Simulation summary

The (110) surface of TaW2Mo (P4mm) (9.0 Å film) was studied in HSE12s (remark: doubtful: it includes the strain energy of another functional's geometry), where its surface energy per unit area equals 3.51 J/m2.
Within WC, a (010) thin film of SrWO₄ (strontium tungstate) (about 12 Å thick (on the ordered crystal's own axes), with S for the outermost O) is found to have an EA of 4.42 eV.
Within DFT-HSE06, tetragonal NbFeGe₂(100) surface (P4/nmm) (5.4 Å film) is found to have a computed band gap E_g of 0.00 eV.
Within r2SCAN+SOC, monoclinic W₃Ta₂S₅Se₅ (Cm) is found to have a density of states within about 0.4 eV of the Fermi energy of 0.228 states/eV per atom.
The Ag(Bi) defect (site 2 of 3) in nevskite (bismuth monoselenide) (P3̄m1) (1 in 18) was studied in optB86b-vdW, where its computed electronic gap between occupied and empty levels equals 0.000 eV.
The Sb(Se) defect in tetragonal Al₂MgSe₄ (I4̄) (1 in 20) was studied in DD-RSH-CAM, where its computed electronic gap between occupied and empty levels equals 2.032 eV, its total spin magnetic moment of the cell equals 1 Bohr magnetons and its highest spin magnetic moment among all atomic sites equals 0.355 Bohr magnetons.
orthorhombic SrHOI(010) surface (Pnma) (6.3 Å film) was studied in MACE-MPA-0 (machine-learned potential), where its surface energy per unit area equals 0.48 J/m2.
Within DFT-PBEsol, the (010) surface of Ti3Se4 (C2/m) (8.7 Å film) is found to have a surface energy per unit area of 0.90 J/m2.
The V(Si)× defect (site 9 of 12) in triclinic GeSi₁₂C₃ (P1) (32-atom cell, from the pure elements) was studied in BEEF-vdW (remark: doubtful: it includes the strain energy of another functional's geometry), where its defect formation energy equals 0.61 eV.
orthorhombic Ga₂Ni₂Ba (Cmcm) was studied in DFT-r2SCAN, where its density of states within about 0.4 eV of the Fermi energy equals 0.598 states/eV per atom.
Within DFT-PBEsol, hexagonal NbTiCAs(112̄0) surface (P6̄m2) (8.1 Å film) is found to have a density of states within about 0.2 eV of the Fermi energy of 0.495 states/eV per atom.
Within DFT-r2SCAN, the As(Te) defect (next to 4 Hg) in tetragonal ZnHgSTe (P4̄m2) (1 in 8) is found to have a lattice constant a of 4.184 angstrom, a c lattice constant of 12.17 angstrom, an average bond length at the dopant site (4 nearest neighbors) of 2.575 angstrom and a relative change in volume per atom of -1.685 %.